1. PbMgSSe [Pmm2]: PBEsol E_f -0.81 eV per atom
2. LaZn3Si2 [P6/mmm]: SevenNet-l3i5 (machine-learned potential) E_f -0.22 eV per atom
3. Cs₃Gd₂Cl₆Br₃ [R3̄c, no. 167]: PBE+U E_f -2.50 eV per atom
4. Mg3S2Se [Cm]: PBEsol E_f -1.35 eV per atom
5. Co2NiGe [Fm-3m]: PBE E_f -0.06 eV per atom
6. Sn₂SSe₂Te [P3m1, no. 156]: r2SCAN (remark: doubtful: it includes the strain energy of another functional's geometry) E_f -0.09 eV per atom
7. MgAl₂As₂ [R3̄m, no. 166]: PBE+D3(BJ) E_f -0.31 eV per atom
8. CdHgSnTe4 [I-4]: PBE+D3(BJ) (remark: doubtful: it includes the strain energy of another functional's geometry) E_f -0.18 eV per atom
9. silver aluminum oxide [P4/mmm, no. 123]: PBE+D3(BJ) E_f -1.35 eV per atom
10. ZrSeTe [P-6m2]: rev-vdW-DF2 E_f -0.98 eV per atom
11. Mn₃Cu₃ZnAl₅ [P4mm, no. 99]: PBE (remark: doubtful: it includes the strain energy of another functional's geometry) E_f -0.20 eV per atom
12. CrVS₄ [P6̄m2, no. 187]: PET-OMat-S (machine-learned potential) (remark: doubtful: it includes the strain energy of another functional's geometry) E_f -0.75 eV per atom
13. ordered Ta₀.₂₅Nb₀.₇₅P [Cmmm, no. 65]: PBE E_f -0.59 eV per atom
14. YPd2Si2 [I4/mmm]: PET-OMat-S (machine-learned potential) E_f -0.95 eV per atom
15. SbFeO₃ [R3m, no. 160]: vdW-DF-C09 (remark: not the ground state; doubtful: it includes the strain energy of another functional's geometry) E_f -1.30 eV per atom
16. La₂Pd₃IrSn₄ [P4mm, no. 99]: AM05 (remark: doubtful: it includes the strain energy of another functional's geometry) E_f -0.75 eV per atom